Calculations on Ir2InGa (P4/mmm) with r2SCAN+SOC yield an average DOS within approximately ±0.2 eV of the Fermi level of 0.305 states/eV per atom and a ⟨v_F⟩ of 7.224 10⁵ m/s. With HSE06, we obtain for Zr3C2 (R-3m) (lattice parameters set to Ta3C2 values) an average DOS within approximately ±0.2 eV of the Fermi level of 0.260 states/eV per atom. Calculations on CoCu7 (Fm-3m) with r2SCAN (remark: not the ground state) yield an average DOS within approximately ±0.2 eV of the Fermi level of 0.334 states/eV per atom, a spin polarisation of the electronic states near the Fermi level of -10.91 % and a largest single-site spin moment (m_max) of 1.879 μ_B. With rev-vdW-DF2, we obtain for TaRu2Cu (I-4m2) an average DOS within approximately ±0.2 eV of the Fermi level of 1.275 states/eV per atom and a ⟨v_F⟩ of 2.158 10⁵ m/s. With LDA, we obtain for CSi2 (I-4m2) an average DOS within approximately ±0.2 eV of the Fermi level of 0.212 states/eV per atom. With HSEsol, we obtain for BaMnSi (P4/nmm) an average DOS within approximately ±0.2 eV of the Fermi level of 0.424 states/eV per atom, a spin polarisation of the electronic states near the Fermi level of 7.01 % and a largest single-site spin moment (m_max) of 4.162 μ_B. Calculations on LaHfP2 (R-3m) with mBEEF yield an average DOS within approximately ±0.2 eV of the Fermi level of 0.356 states/eV per atom and a ⟨v_F⟩ of 6.576 10⁵ m/s. With PBEsol+SOC, we obtain for ScHgZnAl (F-43m) (on the lattice of ScAgZnAl) an average DOS within approximately ±0.2 eV of the Fermi level of 0.278 states/eV per atom and a ⟨v_F⟩ of 4.632 10⁵ m/s. With HSE06, we obtain for NbRh2 (Cmmm) an average DOS within approximately ±0.2 eV of the Fermi level of 0.419 states/eV per atom, a VRH shear modulus G of 104.0 GPa, a Young's modulus (Voigt–Reuss–Hill average) of 276.3 GPa, a Poisson's ratio (Hill) of 0.329, a longitudinal wave velocity of the polycrystalline aggregate of 6.022 km s⁻¹ and a transverse sound velocity v_t of the polycrystalline aggregate of 3.039 km s⁻¹. With r2SCAN, we obtain for TaW2Nb (C2/m) (lattice parameters set to TaW2Mo values) an average DOS within approximately ±0.2 eV of the Fermi level of 0.705 states/eV per atom, a ⟨v_F⟩ of 6.511 10⁵ m/s, a Drude ħω_p (rms average over x, y and z) of 8.046 eV and a ρ_0λ averaged over transport directions of 6.481 10⁻¹⁶ Ω m². With HSE06, we obtain for TaW2Mo (Immm) (at 4 gigapascals) an average DOS within approximately ±0.2 eV of the Fermi level of 0.313 states/eV per atom and a ⟨v_F⟩ of 8.695 10⁵ m/s. With LDA, we obtain for PtAu3 (C2/m) (biaxial ε_∥ = -1.2%, (001) plane) an average DOS within approximately ±0.2 eV of the Fermi level of 0.406 states/eV per atom and a ⟨v_F⟩ of 7.596 10⁵ m/s. With LDA (VWN), we obtain for Ba2SnNbO6 (Fm-3m) (lattice parameters set to Ba2SnBiO6 values) an average DOS within approximately ±0.2 eV of the Fermi level of 0.190 states/eV per atom. With HSE12s+SOC, we obtain for CaYSe2 (R-3m) an average DOS within approximately ±0.2 eV of the Fermi level of 0.330 states/eV per atom and a ⟨v_F⟩ of 6.949 10⁵ m/s. Calculations on delafossite PtCoO2 with GAM yield an average DOS within approximately ±0.2 eV of the Fermi level of 0.272 states/eV per atom and a ⟨v_F⟩ of 3.911 10⁵ m/s. Calculations on CaRu2SiP (I4mm) (on the lattice of SrRu2SiP) with HSE06 yield an average DOS within approximately ±0.2 eV of the Fermi level of 0.400 states/eV per atom. With PBEsol+SOC, we obtain for BaVNiAs2 (I-4m2) (lattice parameters set to BaVNiP2 values) an average DOS within approximately ±0.2 eV of the Fermi level of 0.523 states/eV per atom, a largest single-site spin moment (m_max) of 1.057 μ_B and a largest absolute orbital contribution to an atom's magnetic moment of 0.008 μ_B. With WC, we obtain for Hf2SnSb3 (P-4m2) (+2.25% biaxial strain in the (100) plane, other dimensions held) an average DOS within approximately ±0.2 eV of the Fermi level of 0.405 states/eV per atom. Calculations on InAl3N3As (R3m) (-0.75% biaxial strain in the (0001) plane) with vdW-DF2 yield an average DOS within approximately ±0.2 eV of the Fermi level of 0.121 states/eV per atom, a total energy per atom referenced to zero strain of 1.147 meV/atom and a mean in-plane stress (negative in compression) of -1.512 GPa. Calculations on La4PAsSb2 (P2/m) (+0.5% uniaxial deformation along [001]) with r2SCAN yield an average DOS within approximately ±0.2 eV of the Fermi level of 0.072 states/eV per atom, a total energy per atom referenced to zero strain of 0.204 meV/atom and an axial stress under uniaxial loading (tensile positive) of 0.409 GPa. Calculations on Cd4Co (I4/m) (+2.25% biaxial strain in the (001) plane) with HSEsol yield an average DOS within approximately ±0.2 eV of the Fermi level of 0.268 states/eV per atom, a total energy per atom referenced to zero strain of 5.115 meV/atom and a mean in-plane stress (negative in compression) of 1.879 GPa. With r2SCAN, we obtain for FeCo4 (R-3m) an average DOS within approximately ±0.2 eV of the Fermi level of 0.643 states/eV per atom, a spin polarisation of the electronic states near the Fermi level of -60.07 % and a largest single-site spin moment (m_max) of 2.840 μ_B. With r2SCAN, we obtain for Ir2Si3 (P-3m1) an average DOS within approximately ±0.2 eV of the Fermi level of 0.203 states/eV per atom, a Drude ħω_p (rms average over x, y and z) of 4.698 eV, an in-plane Drude plasma frequency of 5.277 eV, a ħω_p,c of 3.246 eV, a ρ_0λ averaged over transport directions of 19.53 10⁻¹⁶ Ω m² and a ρλ perpendicular to the c-axis of 16.07 10⁻¹⁶ Ω m². Calculations on BaLaPd2Ga2 (P-3m1) with WC yield an average DOS within approximately ±0.2 eV of the Fermi level of 0.802 states/eV per atom. Calculations on HfTa2Nb2 (C2/m) (lattice parameters set to TiTa2Nb2 values) with PBEsol yield an average DOS within approximately ±0.2 eV of the Fermi level of 1.444 states/eV per atom. Calculations on WAl2Cu (P4/mmm) with HSE06 yield an average DOS within approximately ±0.2 eV of the Fermi level of 0.385 states/eV per atom. With HSE06, we obtain for ScTiInAl (I4/mmm) an average DOS within approximately ±0.2 eV of the Fermi level of 0.270 states/eV per atom, a spin polarisation of the electronic states near the Fermi level of -1.30 %, a VRH shear modulus G of 57.98 GPa, a Young's modulus (Voigt–Reuss–Hill average) of 141.6 GPa, a C11 of 138.4 GPa and a C12 of 62.39 GPa. With AM05+SOC, we obtain for TiZrInGa (P4mm) an average DOS within approximately ±0.2 eV of the Fermi level of 0.770 states/eV per atom and a ⟨v_F⟩ of 3.380 10⁵ m/s. Calculations on SrMgCu (P4/nmm) with HSE06 yield an average DOS within approximately ±0.2 eV of the Fermi level of 0.657 states/eV per atom. Calculations on LaTiO (P4/nmm) with LAK yield an average DOS within approximately ±0.2 eV of the Fermi level of 0.636 states/eV per atom, a spin polarisation of the electronic states near the Fermi level of -22.48 % and a largest single-site spin moment (m_max) of 0.795 μ_B. Calculations on TaNbWRu (P4mm) with optB88-vdW yield an average DOS within approximately ±0.2 eV of the Fermi level of 0.492 states/eV per atom and a ⟨v_F⟩ of 3.546 10⁵ m/s. Calculations on Mg2HfZrAu4 (P4/mmm) (lattice parameters set to Mg2HfZrRh4 values) with SCAN yield an average DOS within approximately ±0.2 eV of the Fermi level of 0.405 states/eV per atom.